Computed values

crystal & case & functional & remark & result \\
\hline
bare Cu(100) & reaction MoCl5 → MoCl4* + Cl*, 1.01 nm² cell & optB88-vdW//r2SCAN+rVV10 & r2SCAN+rVV10 missed its lab check on barriers; the saddle may be that of another motion & ΔE‡ (from the adsorbed state) 0.23 eV; energy of the transition state with respect to the separated reactants -3.01 eV \\
amorphous TiO$_{2}$ substrate (OH density 4.1/nm²) after the Mo(NtBu)2(NMe2)2 precursor chemisorbs on O-H* and loses one amido ligand as dimethylamine to leave O-Mo(NtBu)2(NMe2)* & reaction Mo(NtBu)2(NMe2)* + H2 → MoH(NtBu)2* + HNMe2 (with further changes of bonds), 1.46 nm² surface unit cell & ωB97M-V//r2SCAN+rVV10 & not checked against measurements; one patch of a glass that a learned potential made; other bonds change too; the precursor's own reaction is doubtful & ΔE‡ (from the adsorbed state) 0.44 eV; energy of the transition state with respect to the separated reactants 0.21 eV; energy of the adsorbed products relative to the separated reactants -1.01 eV; ΔE, separated reactants → separated products 0.12 eV; product desorption energy 1.12 eV \\
amorphous WO3 with 4.1 OH per nm² (a model of tungsten's native oxide), carrying the product of O-H* + Ru(C6H6)(chd) → O-Ru(C6H6)(chd·H)* & reaction Ru(C6H6)(chd·H)* + H2 → Ru(chd·H)(H2)* + C6H6 (with the co-reactant's H-H bond parted), 1.46 nm² surface unit cell & HSE06-D3(BJ)//r2SCAN+rVV10 & not checked against measurements; a higher saddle may lie on the way; a lower path may exist; an unconfirmed saddle; one patch of a glass that a learned potential made & ΔE‡ (from the adsorbed state) 0.58 eV; energy of the transition state with respect to the separated reactants 0.48 eV \\
Ru(0001), with a quarter layer of O in hcp hollows (2×2) & reaction Hf(OtBu)4 → Hf(OtBu)3* + OtBu* (Hf(OtBu)4 = tetrakis(tert-butoxo)hafnium), 1.76 nm² cell & r2SCAN+rVV10 & this method missed its lab check on barriers; includes a rearrangement of the surface; the saddle covers only part of the step; the saddle may be that of another motion & ΔE‡ (from the adsorbed state) 0.35 eV \\
pristine TiN(100) & reaction Mo(CO)6 → Mo(CO)5* + CO* at a full inhibitor layer of 1-hexyne (bound by BuCCH → C6H9* + ½ H2; 5.6 per nm²), 1.78 nm² surface unit cell & rev-vdW-DF2//r2SCAN+rVV10 & not checked against measurements; from a constrained structure, not a true saddle; its electronic state is in doubt; the inhibitors move aside, over an unknown barrier & ΔE‡ (from the adsorbed state) 4.29 eV \\
OH-terminated amorphous SiO$_{2}$ (4.1 OH nm⁻²) & reaction C8H11O2Si* + H2O → C8H12O3Si + H* at a full inhibitor layer of trimethoxy(phenyl)silane (bound by SiPh(OMe)3 + H* → SiC8H11O2* + CH4O; 2.1 per nm²), 1.45 nm² surface unit cell & optB88-vdW//r2SCAN+rVV10 & r2SCAN+rVV10 missed its lab check on layers' densities and losses; a higher saddle may lie on the way; one patch of a glass that a learned potential made; the slab has a lower form & ΔE‡ (from the adsorbed state) 1.68 eV; energy of the transition state with respect to the separated reactants 0.93 eV \\
non-crystalline HfO$_{2}$ with an areal fluorine density of 6.7 atoms nm⁻² & reaction F* + MoO2Cl2 → MoO2FCl2* (bound by one of its O in the place of that F), 1.19 nm² surface unit cell & HSE06-D3(BJ)//r2SCAN+rVV10 & r2SCAN+rVV10 missed its lab check on barriers; a lower path may exist; includes a rearrangement of the surface; one patch of a glass that a learned potential made; the slab has a lower form & ΔE‡ (from the adsorbed state) 1.55 eV \\
amorphous Al2O3 with 7.2 OH per nm² & reaction Si2H6 → SiH2(SiH3)* + H* (with one of the surface's OH pulled off it and onto the Si, so that the unit has no bond to the surface), 1.11 nm² cell & rev-vdW-DF2//r2SCAN+rVV10 & r2SCAN+rVV10 missed its lab check on barriers; a lower path may exist; includes a surface proton's move; one patch of a glass that a learned potential made; the saddle may be that of another motion; the slab has a lower form & ΔE‡ (from the adsorbed state) 1.43 eV \\
(2×1)-reconstructed Si(100) with each dimer capped by one NH$_{2}$ and one H (NH$_{2}$ groups all on the same side of the row) & reaction N-H* + Ru(tmm)(CO)3 → N-Ru(CO)3(tmm·H)* (Ru(tmm)(CO)3 = tricarbonyl(trimethylenemethane)ruthenium), 1.18 nm² surface unit cell & r2SCAN+rVV10 & this method missed its lab check on barriers; the saddle may be that of another motion & ΔE‡ (from the adsorbed state) 1.08 eV; energy of the transition state with respect to the separated reactants 0.59 eV \\
Si0.5Ge0.5(100)-(2×1), with one H on each dimer atom & reaction Si-H* + Si3H8 → Si-SiH(SiH3)2* + H2, 1.22 nm² cell & ωB97M-V//r2SCAN+rVV10 & r2SCAN+rVV10 missed its lab check on barriers; one random arrangement of the alloy & ΔE‡ (from the adsorbed state) 2.49 eV; energy of the transition state with respect to the separated reactants 1.87 eV \\
GaN(0001) with three OH and one H$_{2}$O per four surface Ga atoms & reaction O-H* + MoO2Cl2 → O-MoO2Cl* + HCl, 1.05 nm² surface unit cell & optB88-vdW//r2SCAN+rVV10 & r2SCAN+rVV10 missed its lab check on barriers; a lower path may exist; includes a rearrangement of the surface; other bonds change too; the polar slab has an unscreened field; the slab has a lower form & ΔE‡ (from the adsorbed state) 1.06 eV \\
bare Mo(110) surface & reaction [C4H7O]* + MoF6 → F* + [C4H7O]MoF5* at a full inhibitor layer of butanal (bound by butanal → C4H7O* + ½ H2; 5.9 per nm²), less one molecule per cell,, 1.54 nm² surface unit cell & optB88-vdW//r2SCAN+rVV10 & not checked against measurements; from a constrained structure, not a true saddle; the adsorbed precursor is ionized, so this holds only at about one per cell & ΔE‡ (from the adsorbed state) 0.89 eV \\
amorphous Si$_{3}$N$_{4}$ with surface densities of 4.3 NH$_{2}$ and 4.3 NH per nm² & reaction N-H* + Y(MeCp)3 → N-Y(MeCp)2* + MeCpH (Y(MeCp)3 = tris(methylcyclopentadienyl)yttrium), 1.16 nm² surface unit cell & r2SCAN+rVV10 & this method missed its lab check on barriers; its edge-sharing tetrahedra may be unusually reactive; one patch of a glass that a learned potential made; the reference surface relaxed to a lower form; the slab has a lower form & ΔE‡ (from the adsorbed state) 1.21 eV; energy of the transition state with respect to the separated reactants -0.24 eV \\
a-MoO$_{3}$ surface (4.1 OH nm⁻²) representing the native oxide of molybdenum & reaction C4H9S* + H2O → BuSH + OH* at a full inhibitor layer of butanethiol (bound by BuSH + OH* → C4H9S* + H2O; 4.1 per nm²), 1.46 nm² surface unit cell & HSE06-D3(BJ)//r2SCAN+rVV10 & r2SCAN+rVV10 missed its lab check on layers' densities and losses; from a constrained structure, not a true saddle; one patch of a glass that a learned potential made & ΔE‡ (from the adsorbed state) 2.11 eV; energy of the transition state with respect to the separated reactants 1.34 eV \\
bare C54-phase TiSi$_{2}$(001) & reaction C5H4N* + H2O → pyridine + OH* at a full inhibitor layer of pyridine (bound by pyridine → C5H4N* + H*; 3.8 per nm²), 1.57 nm² surface unit cell & optB88-vdW//r2SCAN+rVV10 & r2SCAN+rVV10 missed its lab check on layers' densities and losses; the slab has a lower form & ΔE‡ (from the adsorbed state) 0.74 eV; energy of the transition state with respect to the separated reactants 0.34 eV \\
native copper oxide modeled as Cu$_{2}$O(100) with 5.6 bridging OH nm⁻² & reaction butanal → butanal* (bound by its C and its O, with one of the surface's OH pulled off it and onto the C), 1.43 nm² surface unit cell & optB88-vdW//r2SCAN+rVV10 & r2SCAN+rVV10 missed its lab check on barriers & ΔE‡ (from the adsorbed state) 0.88 eV; energy of the transition state with respect to the separated reactants 0.12 eV \\
distorted cubic TaN(100), bare & reaction Hf(NMe2)4 → C8H23HfN4* + H* (by C-H scission, with the H going to the surface's N; Hf(NMe2)4 = tetrakis(dimethylamido)hafnium), 1.54 nm² surface unit cell & RPBE//r2SCAN+rVV10 & r2SCAN+rVV10 missed its lab check on barriers; a structure isn't fully relaxed; includes a rearrangement of the surface; its electronic state is in doubt; the ideal slab's distortion is peculiar to this cell & ΔE‡ (from the adsorbed state) 1.50 eV \\
bare Co(0001) surface & reaction CoCp2 → C10H9Co* + H* (by C-H scission; CoCp2 = bis(cyclopentadienyl)cobalt) at a full inhibitor layer of butanethiol (bound by BuSH → C4H9S* + ½ H2; 6.1 per nm²), less one molecule per cell,, 1.47 nm² surface unit cell & optB88-vdW//r2SCAN+rVV10 & not checked against measurements; a higher saddle may lie on the way; an unconfirmed saddle; its electronic state is in doubt & ΔE‡ (from the adsorbed state) 1.50 eV \\
bare Pt(111) & reaction [C5H4N]* + MoCl5 → Cl* + [C5H4N]MoCl4* at a full inhibitor layer of pyridine (bound by pyridine → C5H4N* + ½ H2; 4.2 per nm²), 1.67 nm² cell & optB88-vdW//r2SCAN+rVV10 & not checked against measurements; from a constrained structure, not a true saddle; the adsorbed precursor is ionized, so this holds only at about one per cell & ΔE‡ (from the adsorbed state) 1.77 eV \\
amorphous Ta$_{2}$O$_{5}$ substrate (OH density 4.7/nm²) after the Mo(NtBu)2(NMe2)2 precursor chemisorbs on O-H* and loses one amido ligand as dimethylamine to leave O-Mo(NtBu)2(NMe2)* & reaction Mo(NtBu)2(NMe2)* + H2 → MoH(NtBu)2* + HNMe2, 1.27 nm² surface unit cell & r2SCAN+rVV10 & not checked against measurements; one patch of a glass that a learned potential made; the reference surface relaxed to a lower form; the slab has a lower form & ΔE‡ (from the adsorbed state) 1.12 eV; energy of the transition state with respect to the separated reactants 1.05 eV; energy of the adsorbed products relative to the separated reactants -0.44 eV; ΔE, separated reactants → separated products 0.88 eV; product desorption energy 1.32 eV \\
bare W(110) & reaction Zr(NMe2)4 → C8H23N4Zr* + H* (by C-H scission; Zr(NMe2)4 = tetrakis(dimethylamido)zirconium) at a full inhibitor layer of aniline (bound by aniline → C6H6N* + ½ H2; 2.7 per nm²), less one molecule per cell,, 1.48 nm² cell & r2SCAN+rVV10 & not checked against measurements; its electronic state is in doubt & ΔE‡ (from the adsorbed state) 0.63 eV \\
native cobalt oxide, modelled as wurtzite CoO(0001) with 5.7 bridging OH/nm² & reaction Mo(cht)(CO)3 → C10H7MoO3* + H* (by C-H scission, and then H2O leaves to the gas, taking the surface's OH with it; Mo(cht)(CO)3 = tricarbonyl(cycloheptatriene)molybdenum), 1.40 nm² surface unit cell & r2SCAN+rVV10 & this method missed its lab check on barriers; a lower path may exist; includes a rearrangement of the surface; the adsorbed molecule has a nearly broken bond & ΔE‡ (from the adsorbed state) 1.54 eV \\
H-capped germanium (100)-(2×1) surface, one H on each atom of the dimers & reaction PH2(tBu) → PH2* + tBu* (PH2(tBu) = (tert-butyl)phosphine), 1.28 nm² surface unit cell & r2SCAN+rVV10 & this method missed its lab check on barriers; a higher saddle may lie on the way; a lower path may exist & ΔE‡ (from the adsorbed state) 3.21 eV; energy of the transition state with respect to the separated reactants 2.86 eV \\
pristine NiAl(110) & reaction HfCp(NMe2)3 → Hf(NMe2)3* + C5H5* (HfCp(NMe2)3 = (cyclopentadienyl)tris(dimethylamido)hafnium), 0.92 nm² surface unit cell & r2SCAN+rVV10 & this method missed its lab check on barriers; a lower path may exist; crowded by its periodic images & ΔE‡ (from the adsorbed state) 2.02 eV; energy of the transition state with respect to the separated reactants 0.56 eV \\